Relaxed structures from a DFT study of these cases:
- B on Si's site with added H near the interface of pseudomorphic Si0.75Ge0.25 on Si(001)
- B on Si's site near the interface of pseudomorphic Si0.75Ge0.25 on Si(001)

They can include metastable forms and reference structures, such as a clean host or a free molecule. Learned potentials proposed many of the starting structures, and made any amorphous part.

A periodic cell (BGe30HSi209), relaxed in r2SCAN:
241
Lattice="12.174 0 0 0 12.174 0 0 0 32.9198" pbc="T T T"
Si 7.913 0.599 0.69
Si 11.562 1.853 0.695
Si 3.036 3.032 0.713
Si 6.679 4.286 0.692
Ge 10.342 5.475 0.717
Si 1.828 6.684 0.711
Si 5.468 7.926 0.709
Ge 9.12 9.135 0.715
Ge 0.627 10.309 0.693
Si 4.267 11.565 0.717
Ge 0.014 0.026 2.091
Si 3.66 1.216 2.084
Ge 7.31 2.444 2.087
Si 10.969 3.633 2.109
Si 2.408 4.851 2.066
Si 6.106 6.109 2.059
Si 9.751 7.31 2.122
Si 1.231 8.481 2.111
Si 4.858 9.739 2.091
Si 8.474 10.979 2.091
Ge 4.251 5.497 3.444
Si 7.913 6.711 3.442
Si 1.865 0.611 3.473
Si 5.471 1.799 3.467
Si 9.163 3.031 3.481
Si 0.605 4.275 3.465
Si 11.582 7.895 3.479
Si 3.042 9.136 3.471
Si 6.673 10.355 3.466
Ge 10.309 11.569 3.5
Si 6.093 0.006 4.847
Si 3.616 7.32 4.847
Si 7.3 8.519 4.795
Si 10.977 9.711 4.833
Si 2.47 10.975 4.831
Si 9.725 1.246 4.898
Ge 1.215 2.436 4.876
Ge 4.873 3.628 4.883
Ge 8.535 4.88 4.859
Si 0.008 6.078 4.861
Si 7.894 0.644 6.231
Si 1.826 6.683 6.231
Ge 5.485 7.887 6.21
Ge 9.14 9.082 6.207
Ge 0.624 10.368 6.228
Si 4.266 11.616 6.209
Si 11.539 1.827 6.277
Si 3.036 3.05 6.292
Si 6.711 4.256 6.27
Si 10.386 5.466 6.257
Si 0.005 0.029 7.648
Si 3.666 1.226 7.63
Si 7.313 2.445 7.631
Si 10.962 3.653 7.646
Si 2.433 4.879 7.631
Si 6.087 6.058 7.632
Si 9.729 7.252 7.624
Si 1.214 8.5 7.589
Ge 4.889 9.787 7.608
Ge 8.546 10.978 7.619
Si 1.84 0.632 8.996
Si 5.49 1.854 8.992
Si 9.134 3.039 9.013
Si 0.617 4.267 9.011
Si 4.267 5.451 8.993
Si 7.914 6.652 8.982
Ge 11.562 7.917 9.009
Ge 3.012 9.144 9.005
Si 6.721 10.356 9.007
Si 10.382 11.577 9.03
Ge 6.142 0.027 10.388
Si 9.74 1.214 10.377
Si 1.256 2.452 10.368
Si 4.879 3.653 10.383
Si 8.5 4.857 10.373
Si 0.029 6.079 10.393
Ge 3.661 7.271 10.418
Ge 7.33 8.507 10.384
Si 10.96 9.763 10.417
Si 2.385 10.987 10.377
Si 7.975 0.621 11.813
Ge 11.594 1.798 11.758
Si 3.054 3.069 11.753
Si 6.696 4.262 11.761
Ge 10.333 5.528 11.762
Si 1.809 6.674 11.804
Si 5.511 7.87 11.791
Si 9.15 9.161 11.793
Si 0.615 10.345 11.774
Ge 4.234 11.583 11.756
Si 3.64 1.256 13.13
Si 7.335 2.458 13.131
Si 1.223 8.524 13.135
Ge 10.96 3.662 13.184
Si 2.449 4.864 13.159
Si 6.103 6.067 13.168
Si 9.723 7.362 13.178
Ge 4.911 9.721 13.17
Si 8.572 10.964 13.187
Si 0.004 12.127 13.173
Si 1.832 0.623 14.482
Ge 5.488 1.841 14.527
Si 9.1 3.074 14.545
Si 0.647 4.256 14.532
Si 4.265 5.483 14.534
Si 7.916 6.705 14.536
Si 3.046 9.067 14.519
Ge 11.562 7.995 14.581
Si 6.751 10.357 14.556
Si 10.395 11.522 14.588
Si 2.638 11.007 15.751
Ge 9.728 1.221 15.91
Ge 1.221 2.418 15.937
Si 4.872 3.685 15.925
Si 8.517 4.888 15.914
Ge 0.021 6.073 15.931
Si 3.655 7.291 15.927
Si 7.33 8.526 15.912
Si 6.111 12.162 15.913
Si 11.063 9.808 16.09
H 1.36 10.673 16.682
Si 7.895 0.592 17.31
Si 11.569 1.751 17.332
Si 3.066 3.079 17.301
Si 6.697 4.275 17.28
Si 10.334 5.445 17.299
Si 1.826 6.771 17.32
Si 5.49 7.924 17.267
Si 9.147 9.124 17.29
Si 4.297 11.58 17.297
B 0.355 10.274 17.466
Si 3.634 1.23 18.648
Si 7.29 2.436 18.643
Si 6.078 6.095 18.643
Si 1.115 8.681 18.551
Si 4.847 9.727 18.646
Si 12.17 11.988 18.568
Si 10.955 3.611 18.653
Si 2.422 4.909 18.653
Si 9.73 7.287 18.651
Si 8.5 10.932 18.66
Si 1.781 0.564 19.957
Si 5.466 1.824 20.008
Si 9.119 3.032 20.009
Si 0.599 4.26 20.002
Si 4.252 5.487 20.008
Si 7.901 6.693 20.007
Si 11.562 7.923 19.985
Si 2.974 9.149 19.96
Si 6.67 10.34 20.012
Si 10.341 11.544 19.998
Si 1.201 2.408 21.33
Si 3.617 7.325 21.335
Si 9.734 1.202 21.357
Si 4.857 3.654 21.364
Si 8.509 4.864 21.363
Si 12.167 6.095 21.35
Si 7.287 8.517 21.37
Si 10.935 9.726 21.368
Si 2.428 10.96 21.359
Si 6.075 12.172 21.369
Si 7.908 0.599 22.722
Si 11.558 1.822 22.714
Si 3.023 3.028 22.705
Si 6.684 4.256 22.725
Si 10.34 5.482 22.714
Si 1.814 6.697 22.717
Si 5.447 7.916 22.711
Si 9.114 9.124 22.732
Si 0.596 10.345 22.716
Si 4.248 11.565 22.726
Si 3.64 1.218 24.083
Si 7.297 2.428 24.081
Si 10.95 3.652 24.074
Si 2.42 4.861 24.069
Si 6.066 6.088 24.075
Si 9.726 7.298 24.086
Si 1.205 8.521 24.081
Si 4.857 9.738 24.084
Si 8.511 10.953 24.091
Si 12.164 12.171 24.081
Si 1.815 0.609 25.444
Si 5.469 1.822 25.442
Si 9.124 3.041 25.439
Si 0.599 4.261 25.439
Si 4.246 5.47 25.435
Si 7.896 6.691 25.44
Si 11.554 7.911 25.444
Si 3.031 9.129 25.443
Si 6.683 10.344 25.447
Si 10.34 11.565 25.447
Si 9.732 1.219 26.808
Si 1.209 2.437 26.805
Si 4.861 3.649 26.801
Si 8.509 4.864 26.802
Si 12.165 6.085 26.805
Si 3.641 7.299 26.797
Si 7.297 8.517 26.805
Si 10.949 9.738 26.807
Si 2.426 10.957 26.804
Si 6.075 12.171 26.806
Si 7.902 0.607 28.166
Si 11.56 1.829 28.17
Si 3.038 3.043 28.165
Si 6.684 4.255 28.167
Si 10.336 5.473 28.163
Si 1.819 6.696 28.164
Si 5.469 7.905 28.159
Si 9.123 9.13 28.168
Si 0.603 10.348 28.166
Si 4.25 11.565 28.169
Si -0.001 0.001 29.527
Si 3.646 1.22 29.532
Si 7.293 2.43 29.532
Si 10.95 3.654 29.535
Si 2.432 4.872 29.526
Si 6.074 6.082 29.526
Si 9.729 7.299 29.524
Si 1.216 8.523 29.527
Si 4.866 9.732 29.52
Si 8.515 10.958 29.529
Si 1.823 0.609 30.894
Si 5.469 1.826 30.901
Si 9.12 3.039 30.892
Si 0.611 4.264 30.891
Si 4.252 5.478 30.898
Si 7.898 6.695 30.883
Si 11.559 7.907 30.878
Si 3.049 9.124 30.889
Si 6.686 10.348 30.887
Si 10.346 11.572 30.885
Si 8.493 4.866 32.24
Si 0.017 6.097 32.247
Si 7.273 8.515 32.243
Si 10.951 9.735 32.222
Si 2.47 10.96 32.242
Si 9.74 1.218 32.26
Si 1.217 2.438 32.256
Si 4.854 3.653 32.265
Si 3.648 7.304 32.267
Si 6.083 12.17 32.259

A periodic cell (BGe30HSi209), relaxed in r2SCAN:
241
Lattice="12.174 0 0 0 12.174 0 0 0 32.9198" pbc="T T T"
Si 7.914 0.598 0.69
Si 11.563 1.854 0.696
Si 3.037 3.033 0.713
Si 6.68 4.286 0.692
Ge 10.344 5.474 0.717
Si 1.829 6.685 0.711
Si 5.47 7.926 0.708
Ge 9.121 9.134 0.715
Ge 0.628 10.309 0.694
Si 4.269 11.565 0.717
Ge 0.011 0.025 2.092
Si 3.657 1.215 2.084
Ge 7.307 2.442 2.087
Si 10.966 3.632 2.11
Si 2.404 4.85 2.066
Si 6.104 6.107 2.059
Si 9.748 7.308 2.123
Si 1.228 8.48 2.112
Si 4.855 9.738 2.091
Si 8.47 10.976 2.091
Ge 4.246 5.496 3.444
Si 7.908 6.708 3.443
Si 1.861 0.61 3.473
Si 5.466 1.797 3.467
Si 9.159 3.028 3.482
Si 0.6 4.274 3.467
Si 11.578 7.894 3.481
Si 3.038 9.135 3.471
Si 6.668 10.351 3.468
Ge 10.304 11.566 3.501
Si 6.084 0.002 4.847
Si 3.608 7.317 4.848
Si 7.289 8.513 4.799
Si 10.968 9.708 4.835
Si 2.462 10.973 4.831
Si 9.715 1.241 4.899
Ge 1.207 2.433 4.877
Ge 4.864 3.626 4.883
Ge 8.527 4.876 4.861
Si 12.172 6.076 4.865
Si 7.882 0.64 6.232
Si 1.818 6.68 6.232
Ge 5.474 7.88 6.217
Ge 9.129 9.079 6.21
Ge 0.615 10.365 6.229
Si 4.257 11.612 6.209
Si 11.529 1.823 6.275
Si 3.028 3.047 6.294
Si 6.7 4.252 6.271
Si 10.374 5.464 6.262
Si 12.167 0.025 7.649
Si 3.653 1.221 7.631
Si 7.295 2.44 7.631
Si 10.95 3.646 7.645
Si 2.424 4.875 7.634
Si 6.072 6.047 7.641
Si 9.71 7.249 7.63
Si 1.202 8.496 7.59
Ge 4.876 9.783 7.61
Ge 8.53 10.973 7.621
Si 1.827 0.625 8.998
Si 5.473 1.848 8.997
Si 9.116 3.037 9.007
Si 0.606 4.258 9.007
Si 4.253 5.437 9.008
Si 7.891 6.653 8.995
Ge 11.546 7.913 9.008
Ge 2.999 9.139 9.007
Si 6.703 10.352 9.013
Si 10.367 11.574 9.028
Ge 6.119 0.021 10.395
Si 9.716 1.212 10.37
Si 1.247 2.447 10.37
Si 4.855 3.632 10.404
Si 8.483 4.851 10.373
Si 0.012 6.067 10.384
Ge 3.651 7.267 10.42
Ge 7.296 8.508 10.402
Si 10.942 9.759 10.415
Si 2.367 10.979 10.381
Ge 11.57 1.803 11.739
Si 7.955 0.619 11.81
Si 3.033 3.03 11.79
Si 6.68 4.258 11.763
Ge 10.318 5.521 11.758
Si 1.796 6.653 11.786
Si 5.474 7.884 11.825
Si 9.131 9.159 11.791
Si 0.595 10.336 11.775
Ge 4.213 11.572 11.766
Si 7.316 2.453 13.133
Si 1.201 8.493 13.113
Si 3.59 1.199 13.182
Ge 10.95 3.659 13.182
Si 2.442 4.857 13.158
Si 6.09 6.066 13.169
Si 9.705 7.355 13.17
Ge 4.839 9.73 13.221
Si 8.542 10.96 13.184
Si 12.138 12.135 13.151
Si 1.763 0.55 14.533
Ge 5.463 1.84 14.531
Si 9.089 3.07 14.544
Si 0.643 4.255 14.529
Si 4.258 5.485 14.533
Si 7.906 6.702 14.533
Ge 11.545 7.985 14.563
Si 2.953 9.085 14.561
Si 6.728 10.344 14.557
Si 10.372 11.515 14.572
Si 6.155 0.005 15.905
Ge 9.748 1.225 15.905
Ge 1.219 2.414 15.927
Si 4.876 3.692 15.927
Si 8.522 4.89 15.912
Ge 0.027 6.077 15.926
Si 3.649 7.298 15.918
Si 7.351 8.53 15.911
Si 1.922 10.774 15.865
Si 11.107 9.821 16.066
H 3.3 11.23 16.591
Si 7.929 0.602 17.32
Si 11.583 1.763 17.333
Si 3.07 3.082 17.291
Si 6.706 4.28 17.28
Si 10.343 5.45 17.294
Si 1.838 6.769 17.319
Si 5.502 7.929 17.253
Si 9.185 9.135 17.275
B 0.549 10.336 17.282
Si 4.523 11.657 17.485
Si 1.148 8.728 18.478
Si 0.063 11.97 18.486
Si 7.313 2.449 18.646
Si 6.092 6.105 18.639
Si 9.755 7.299 18.643
Si 3.661 1.286 18.702
Si 10.968 3.621 18.651
Si 2.432 4.909 18.651
Si 4.906 9.7 18.699
Si 8.542 10.935 18.657
Si 1.79 0.562 19.948
Si 11.609 7.951 19.945
Si 2.981 9.156 19.948
Si 5.509 1.854 20.039
Si 9.141 3.04 20.012
Si 0.613 4.265 20.001
Si 4.267 5.493 20.003
Si 7.923 6.702 20
Si 6.732 10.341 20.038
Si 10.411 11.548 19.957
Si 9.771 1.195 21.333
Si 1.215 2.41 21.323
Si 0.016 6.118 21.329
Si 3.629 7.333 21.328
Si 10.965 9.733 21.349
Si 6.103 0.004 21.376
Si 4.88 3.678 21.381
Si 8.529 4.875 21.361
Si 7.322 8.511 21.386
Si 2.448 10.966 21.354
Si 7.945 0.603 22.714
Si 11.575 1.826 22.71
Si 3.038 3.032 22.701
Si 6.71 4.272 22.733
Si 10.365 5.498 22.701
Si 1.829 6.703 22.711
Si 5.463 7.922 22.706
Si 9.151 9.131 22.73
Si 0.616 10.35 22.711
Si 4.267 11.57 22.723
Si 0.008 0.001 24.077
Si 3.658 1.222 24.079
Si 7.322 2.432 24.075
Si 10.968 3.662 24.063
Si 2.434 4.866 24.064
Si 6.083 6.1 24.078
Si 9.751 7.304 24.086
Si 1.223 8.527 24.078
Si 4.874 9.743 24.081
Si 8.534 10.956 24.087
Si 1.831 0.612 25.44
Si 5.49 1.826 25.434
Si 9.144 3.05 25.434
Si 0.613 4.266 25.436
Si 4.259 5.474 25.433
Si 7.915 6.701 25.439
Si 11.574 7.916 25.446
Si 3.047 9.134 25.44
Si 6.702 10.349 25.442
Si 10.359 11.57 25.446
Si 6.089 0.001 26.802
Si 9.747 1.225 26.804
Si 1.222 2.44 26.801
Si 4.876 3.651 26.796
Si 8.522 4.87 26.799
Si 0.005 6.088 26.805
Si 3.653 7.302 26.796
Si 7.311 8.524 26.804
Si 10.963 9.742 26.807
Si 2.439 10.961 26.802
Si 7.915 0.612 28.162
Si 11.572 1.833 28.168
Si 3.051 3.046 28.161
Si 6.696 4.259 28.163
Si 10.347 5.477 28.162
Si 1.832 6.698 28.164
Si 5.481 7.909 28.157
Si 9.135 9.135 28.168
Si 0.616 10.351 28.166
Si 4.263 11.568 28.166
Si 0.008 0.004 29.526
Si 3.654 1.222 29.53
Si 7.301 2.433 29.529
Si 10.958 3.656 29.534
Si 2.441 4.872 29.525
Si 6.082 6.084 29.523
Si 9.736 7.302 29.523
Si 1.224 8.525 29.527
Si 4.874 9.734 29.518
Si 8.524 10.963 29.528
Si 1.83 0.611 30.893
Si 5.476 1.828 30.9
Si 9.126 3.04 30.891
Si 0.618 4.266 30.889
Si 4.259 5.48 30.896
Si 7.905 6.696 30.882
Si 11.566 7.909 30.877
Si 3.056 9.126 30.888
Si 6.693 10.35 30.885
Si 10.354 11.575 30.885
Si 8.496 4.866 32.239
Si 0.02 6.097 32.247
Si 7.276 8.515 32.242
Si 10.954 9.736 32.222
Si 2.473 10.96 32.241
Si 9.742 1.218 32.261
Si 1.219 2.438 32.256
Si 4.857 3.653 32.264
Si 3.651 7.304 32.267
Si 6.086 12.17 32.258

A periodic cell (BGe30HSi209, charge -2), relaxed in r2SCAN:
241
Lattice="12.174 0 0 0 12.174 0 0 0 32.9198" pbc="T T T"
Si 7.909 0.601 0.687
Si 11.559 1.856 0.692
Si 3.032 3.035 0.71
Si 6.676 4.289 0.689
Ge 10.34 5.477 0.714
Si 1.826 6.687 0.708
Si 5.466 7.928 0.705
Ge 9.117 9.137 0.712
Ge 0.625 10.312 0.689
Si 4.264 11.568 0.713
Ge 0.009 0.028 2.09
Si 3.655 1.218 2.083
Ge 7.305 2.446 2.086
Si 10.964 3.636 2.109
Si 2.402 4.854 2.065
Si 6.101 6.111 2.058
Si 9.746 7.312 2.122
Si 1.226 8.483 2.11
Si 4.853 9.742 2.089
Si 8.468 10.981 2.091
Ge 4.245 5.5 3.445
Si 7.906 6.713 3.444
Si 1.859 0.614 3.473
Si 5.465 1.801 3.467
Si 9.158 3.034 3.483
Si 0.598 4.279 3.467
Si 11.576 7.899 3.481
Si 3.036 9.139 3.471
Si 6.666 10.356 3.468
Ge 10.302 11.572 3.502
Si 6.084 0.007 4.849
Si 7.29 8.519 4.802
Si 10.968 9.713 4.838
Si 2.462 10.978 4.833
Si 9.716 1.248 4.902
Ge 1.207 2.438 4.879
Ge 4.865 3.63 4.886
Ge 8.528 4.882 4.864
Si -0.001 6.082 4.866
Si 3.609 7.323 4.85
Si 7.884 0.646 6.237
Si 1.818 6.687 6.236
Ge 5.475 7.888 6.221
Ge 9.13 9.086 6.215
Ge 0.615 10.371 6.234
Si 4.257 11.618 6.213
Si 11.53 1.83 6.282
Si 3.028 3.052 6.298
Si 6.702 4.257 6.276
Si 10.376 5.471 6.266
Si 3.655 1.227 7.637
Si 7.3 2.445 7.638
Si 2.424 4.882 7.638
Si 6.074 6.055 7.644
Si 9.715 7.256 7.636
Si 1.205 8.503 7.597
Ge 4.877 9.791 7.617
Ge 8.535 10.981 7.63
Si 12.171 0.033 7.657
Si 10.954 3.655 7.654
Si 1.831 0.632 9.008
Si 5.476 1.854 9.004
Si 9.122 3.04 9.017
Si 0.61 4.27 9.019
Si 4.255 5.445 9.011
Si 7.895 6.66 8.998
Ge 11.551 7.922 9.018
Ge 3 9.148 9.019
Si 6.706 10.363 9.02
Si 10.373 11.581 9.04
Ge 6.118 0.028 10.407
Si 9.73 1.219 10.387
Si 1.248 2.455 10.38
Si 4.856 3.641 10.407
Si 8.486 4.856 10.377
Si 0.022 6.082 10.402
Ge 3.654 7.272 10.428
Ge 7.303 8.516 10.404
Si 10.954 9.768 10.43
Si 2.374 10.99 10.397
Si 7.96 0.626 11.817
Ge 11.587 1.798 11.767
Si 3.036 3.041 11.794
Si 6.682 4.263 11.768
Ge 10.321 5.524 11.764
Si 1.802 6.681 11.813
Si 5.48 7.896 11.825
Si 9.136 9.167 11.797
Si 0.605 10.347 11.798
Ge 4.217 11.581 11.79
Si 7.311 2.458 13.142
Si 3.588 1.22 13.197
Ge 10.956 3.666 13.193
Si 2.444 4.868 13.164
Si 6.095 6.077 13.167
Si 9.713 7.361 13.174
Si 1.237 8.527 13.157
Ge 4.847 9.725 13.234
Si 8.55 10.968 13.191
Si 0.006 12.143 13.194
Ge 5.47 1.824 14.542
Si 9.087 3.071 14.546
Si 0.647 4.261 14.542
Si 4.263 5.501 14.532
Si 7.91 6.712 14.537
Si 1.814 0.521 14.585
Ge 11.552 7.998 14.563
Si 2.972 9.158 14.622
Si 6.73 10.367 14.561
Si 10.381 11.521 14.574
Ge 9.712 1.216 15.911
Ge 1.22 2.412 15.928
Si 4.872 3.699 15.911
Si 8.522 4.894 15.913
Ge 0.033 6.091 15.931
Si 3.653 7.317 15.916
Si 7.343 8.541 15.912
Si 6.022 12.128 15.941
Si 11.129 9.831 16.062
Si 2.202 10.882 16.078
B 0.56 10.346 17.239
Si 7.857 0.576 17.291
Si 11.565 1.756 17.328
Si 3.069 3.114 17.289
Si 6.7 4.277 17.276
Si 10.346 5.455 17.297
Si 1.839 6.797 17.329
Si 5.497 7.94 17.266
Si 9.191 9.147 17.258
Si 4.146 11.55 17.292
Si 1.142 8.766 18.475
Si 0.038 11.947 18.454
Si 3.703 1.284 18.605
Si 7.316 2.438 18.632
Si 10.979 3.623 18.647
Si 2.423 4.927 18.649
Si 6.085 6.104 18.633
Si 9.75 7.311 18.636
Si 4.855 9.753 18.638
Si 8.521 10.937 18.646
H 2.504 11.222 18.866
Si 1.908 0.348 19.778
Si 11.61 7.953 19.934
Si 2.979 9.181 19.936
Si 10.394 11.555 19.935
Si 5.497 1.849 19.997
Si 9.144 3.037 19.994
Si 0.626 4.237 20.011
Si 4.263 5.487 20.002
Si 7.917 6.703 19.99
Si 6.689 10.338 19.99
Si 1.241 2.312 21.24
Si 6.086 -0.001 21.348
Si 9.77 1.196 21.325
Si 8.522 4.869 21.345
Si 0.014 6.108 21.308
Si 3.618 7.335 21.306
Si 10.958 9.739 21.335
Si 4.864 3.656 21.359
Si 7.298 8.522 21.358
Si 2.445 10.93 21.407
Si 7.93 0.602 22.689
Si 11.598 1.831 22.673
Si 3.003 3.017 22.664
Si 6.694 4.265 22.711
Si 10.363 5.49 22.685
Si 1.826 6.692 22.697
Si 5.451 7.916 22.69
Si 9.136 9.131 22.705
Si 0.599 10.344 22.73
Si 4.267 11.567 22.732
Si 10.963 3.646 24.042
Si 2.43 4.85 24.041
Si 12.166 0.01 24.065
Si 3.649 1.231 24.064
Si 7.312 2.429 24.058
Si 6.076 6.096 24.062
Si 9.74 7.301 24.064
Si 1.208 8.51 24.072
Si 4.876 9.736 24.075
Si 8.524 10.956 24.069
Si 1.824 0.611 25.424
Si 5.479 1.829 25.421
Si 9.136 3.048 25.417
Si 0.607 4.258 25.417
Si 4.249 5.472 25.415
Si 7.909 6.696 25.424
Si 11.561 7.905 25.436
Si 3.039 9.129 25.426
Si 6.7 10.343 25.434
Si 10.347 11.573 25.432
Si 6.082 0.001 26.788
Si 9.735 1.224 26.794
Si 1.214 2.437 26.789
Si 4.869 3.653 26.785
Si 8.514 4.866 26.786
Si 12.169 6.078 26.793
Si 3.648 7.3 26.783
Si 7.309 8.52 26.795
Si 10.954 9.74 26.791
Si 2.432 10.959 26.787
Si 5.475 7.909 28.146
Si 7.905 0.613 28.153
Si 11.564 1.831 28.157
Si 3.043 3.046 28.15
Si 6.689 4.261 28.155
Si 10.34 5.471 28.154
Si 1.824 6.696 28.151
Si 9.131 9.133 28.159
Si 0.608 10.349 28.152
Si 4.256 11.567 28.154
Si 0 0.002 29.516
Si 3.648 1.222 29.52
Si 7.293 2.434 29.522
Si 10.95 3.652 29.527
Si 2.434 4.872 29.516
Si 6.076 6.085 29.517
Si 9.732 7.299 29.515
Si 1.218 8.524 29.516
Si 4.869 9.735 29.509
Si 8.517 10.963 29.519
Si 1.824 0.611 30.885
Si 5.468 1.829 30.893
Si 9.119 3.04 30.886
Si 0.612 4.266 30.882
Si 4.252 5.482 30.89
Si 7.9 6.698 30.876
Si 11.561 7.908 30.871
Si 3.05 9.127 30.879
Si 6.687 10.351 30.879
Si 10.347 11.575 30.878
Si 1.215 2.439 32.25
Si 8.491 4.868 32.234
Si 0.016 6.098 32.242
Si 7.272 8.518 32.237
Si 10.949 9.736 32.216
Si 2.469 10.962 32.234
Si 9.737 1.219 32.256
Si 4.852 3.655 32.26
Si 3.646 7.306 32.261
Si 6.082 12.173 32.253
